First-principles data

[r2SCAN] Tb4ZnSe3 (space group I4/mmm) (remark: 4f levels left out): calculated bandgap = 0.00 eV
[HSEsol] IrZn15Sn16Sb32 (space group P-4): D_calc = 5.88 g/cm^3, energy above the lowest-energy combination of other phases = 47 meV per atom
[r2SCAN] orthorhombic intermetallic La3PdCu3 (space group Cmcm), (011) surface: electron work function = 2.62 eV
[r2SCAN+rVV10] SmInS3 (space group Pnma) (remark: 4f moments left out): net magnetic moment μ = 0.00 μ_B/atom
[PBEsol] SrRh3Sb2 (space group C2/m): atomic volume = 19.7 Å³/atom
[r2SCAN] tetragonal intermetallic Ta2Ir (space group P4_2/mnm), (001) surface: surface formation energy = 2.92 J m-2
[r2SCAN] LaSI (space group Pbca): heat of formation = -2.21 eV atom⁻¹
[r2SCAN+rVV10] LiHoSe2 (space group R-3m): shear modulus of elasticity = 30 GPa, Young modulus = 75 GPa
[r2SCAN+rVV10] Ba3AsP2 (space group P-62m): D_calc = 4.46 g/cm^3, energy above the lowest-energy combination of other phases = 24 meV per atom, cohesion energy = 4.06 eV atom⁻¹
[r2SCAN] cubic intermetallic ZrTc (space group Pm-3m): heat of formation = -0.40 eV atom⁻¹
[RPBE] tetragonal Gd4S3Si (space group I4/mmm), (100) surface: oxygen adsorption energy calculated with the RPBE functional = -1.14 eV
[RPBE] orthorhombic intermetallic GdCuZn2 (space group Cmcm), (010) surface (remark: relaxed again to a volume 9% larger than its try's): carbon adsorption energy calculated with the RPBE functional = 2.38 eV